First-principles data

At the LDA on r2SCAN+rVV10 geometries level, tetragonal PbTiO$_{3}$ with Sr replacing Pb at the 180° domain wall on (110) (pseudomorphic to SrTiO$_{3}$, q = 0, defect coordinates (0, 0, 0) referred to the non-polar parent structure, defect coverage of one per 91 Å² of wall) (remark: not checked against measurements; may not be converged with the cell's length) shows a barrier for the wall to step through the defect (easier direction) of 0.309 eV, a barrier for the wall to step through the defect (harder direction) of 0.311 eV, a highest overall climb for the wall to pass the defect (easier direction) of 0.456 eV, a highest overall climb for the wall to pass the defect (harder direction) of 0.457 eV and a barrier for the same area of wall without the defect of 0.373 eV.
At the r2SCAN+rVV10 level, Na dopant on the Zn sublattice at the (21-30)-plane 180° domain wall in wurtzite ZnO (kinked IDB*, kink spacing 2½ cells, migrating by kink motion, charge state -1, one defect per 89 Å² of wall) (remark: not checked against measurements; uncorrected for its images' field, which can attract the wall) shows a barrier for the wall to step through the defect (easier direction) of 0.389 eV, a barrier for the wall to step through the defect (harder direction) of 0.392 eV, a highest overall climb for the wall to pass the defect (easier direction) of 0.611 eV and a highest overall climb for the wall to pass the defect (harder direction) of 0.657 eV.
According to PBEsol on r2SCAN+rVV10 geometries, Cd in place of Al at the 180° domain wall on (11-20) in wurtzite AlN (the armchair inversion boundary, charge -1, one defect per 107 Å² of wall, wall moving held flat) (remark: not checked against measurements; uncorrected for its images' field, which can attract the wall) has a barrier for the wall to step through the defect (easier direction) of 1.816 eV, a barrier for the wall to step through the defect (harder direction) of 1.816 eV, a highest overall climb for the wall to pass the defect (easier direction) of 2.093 eV and a highest overall climb for the wall to pass the defect (harder direction) of 2.094 eV.
At the r2SCAN+rVV10 level, La dopant on the Hf site at the 180° (010) domain wall in orthorhombic Pca2_1 HfO$_{2}$ (with the tetragonal pattern reversed and the polar layers in register, which is locally Pbca, at +1% biaxial strain across the polar axis, charge -1, defect at (0, 0, 0) of the non-polar parent's cell, one defect per 53 Å² of wall, wall moving with oxygen crossing the cation plane) (remark: not checked against measurements; uncorrected for its images' field, which can attract the wall) shows a barrier for the wall to step through the defect (easier direction) of 0.834 eV, a barrier for the wall to step through the defect (harder direction) of 0.916 eV, a highest overall climb for the wall to pass the defect (easier direction) of 0.965 eV and a highest overall climb for the wall to pass the defect (harder direction) of 1.055 eV.
At the PBEsol on r2SCAN+rVV10 geometries level, Y in place of Hf paired with a vacancy of O at the 180° domain wall on (110) in polar orthorhombic (Pca21) Hf0.5Zr0.5O2 (with the tetragonal pattern reversed and the polar layers in register, cations ordered in planes that alternate along c, charge +1, defect at (0, 0, 0) and (0.25, -0.25, 0.25) of the non-polar parent's cell, 3-fold O site, one defect per 74 Å² of wall, wall moving with oxygen crossing the cation plane) (remark: not checked against measurements; depends on the cell's width; a lower path may be missing; an upper bound; uncorrected for its images' field, which can attract the wall) shows a barrier for the wall to step through the defect (easier direction) of 0.222 eV, a barrier for the wall to step through the defect (harder direction) of 1.036 eV, a highest overall climb for the wall to pass the defect (easier direction) of 1.174 eV and a highest overall climb for the wall to pass the defect (harder direction) of 1.174 eV.